ωB97M-V//PBE0-D3(BJ) run on gas-phase reaction SiMe3(acac) → SiMe2(acac) + Me, acac: acetylacetonato finished: bond dissociation enthalpy at 298 K = 184.3 kJ/mol, Gibbs energy of reaction at 298 K and 1 bar = 144 kJ/mol, Gibbs energy of reaction at 500 K and 1 bar = 114 kJ/mol, Gibbs energy of reaction at 700 K and 1 bar = 83 kJ/mol
scalar-relativistic PBE0 run on free pair of neutral krypton and silver atoms, zero of energy at infinitely separated atoms, lowest electronic state obtained (remark: not checked against measurements) finished: interaction energy (0.3 Å apart) = 10181.4 eV, interaction energy (0.35 Å apart) = 6890.5 eV, interaction energy (0.4 Å apart) = 4894.6 eV, interaction energy (0.45 Å apart) = 3449.2 eV, interaction energy (0.5 Å apart) = 2477.1 eV, interaction energy (0.6 Å apart) = 1388.9 eV
scalar-relativistic r2SCAN run on free pair of neutral zinc and silver atoms, lowest state identified, spin-unrestricted SCF finished: net number of unpaired spins (0.7 Å apart) = 1, net number of unpaired spins (0.8 Å apart) = 1, net number of unpaired spins (0.9 Å apart) = 3, net number of unpaired spins (1 Å apart) = 3, net number of unpaired spins (1.1 Å apart) = 1, net number of unpaired spins (1.2 Å apart) = 1
r2SCAN+rVV10 run on HBr on the (0001) surface of θ-TaN with a full NH layer in the positions of the next N, coverage 1.12 per nm², reacted: split into Br (unbound) and H (on N), 1 Br-H bond opened (remark: not checked against measurements; an idealized termination; other products may be lower) finished: reactive adsorption energy from the gas (negative if exothermic) = -0.80 eV
HISS run on near-interfacial V_O in an amorphous HfO2/InGa3Zn2O8 bilayer, both layers amorphous, 5.5 Å into the amorphous HfO2 from interface 2, total charge +1, reaction: H in the O vacancy → the vacancy + H on a nearby anion (remark: one path at one site in one model; not checked against measurements) finished: forward barrier = 2.37 eV, reverse barrier = 0.36 eV, reaction energy (final less initial state) = 2.01 eV
optB88-vdW//rev-vdW-DF2 run on Mo(NH)(PF3)3* dissociation to Mo(PF3)3* + NH* on β-Mo2N(001) (Mo/N termination) (remark: the same calculation in rev-vdW-DF2 missed its lab check) finished: activation barrier from the adsorbed reactant = 0.56 eV
PBEsol run on tetragonal (P42/nmc) HfO2:Al with Al at a cation-site fraction of 6.25% and compensating V_O at an O-site fraction of 1.56%, coherent with the (001) plane of the polar phase at +2% biaxial strain, in its own most stable orientation, one SQS supercell (Hf30Al2O63) (remark: the same calculation in r2SCAN+rVV10 missed its lab check; the tetragonal cell is distorted, and is tetragonal only on average) finished: mean static permittivity (at fixed strain) = 31.7, static permittivity normal to the film (at fixed strain, with its fourfold axis in the film's plane) = 36.5, lowest principal static permittivity (at fixed strain) = 20.5, middle principal static permittivity (at fixed strain) = 36.6, highest principal static permittivity (at fixed strain) = 38.1
DD-PBE0 on HSE06 geometries run on cubic C (carbon) (Fd-3m, No. 227), pair made of a substitutional As atom and the vacancy (As_C–V_C), charge 0, spin 1/2, about C2h symmetry, nucleus: C with 4 C at 1.54 to 1.56 Å, 2.47 Å from the atom with the most spin, mean of 4 alike finished: isotropic ¹³C hyperfine coupling a = 6.10 MHz, axial ¹³C hyperfine coupling b (A∥ = a + 2b) = 1.78 MHz, net spin on the atom (in its Voronoi cell) = 0.012 electrons